Q: What does the learned potential PET-MAD, at its own relaxed structure and not DFT's give for triclinic InMoO3 (space group P-1, triclinic)?
A: The MLIP-relaxed volume is 14.19 A^3/atom, the ML-potential energy of formation for structures optimised with the same potential is -1.815 eV atom⁻¹ and the formation energy with respect to competing phases, with relaxations and energies from the same ML interatomic potential is 70 meV atom⁻¹.

Q: What does r²SCAN give for monoclinic MgVO2(31-1) (space group P2/c, monoclinic)?
A: The specific surface energy is 1.3 J m⁻².

Task: estimate the HSE result for wolframite-type MnMoO4 (space group P2/c, monoclinic).
Answer: theoretical minimum vertical gap between the valence and conduction bands 2.36 eV

Q: What does r²SCAN give for monoclinic MnZr3N5 (space group C2/m, monoclinic)?
A: The density is 5.53 g/cm3, the energy relative to competing phases is 63 meV atom⁻¹ and the crystal binding energy relative to isolated atoms is 6.39 eV atom⁻¹.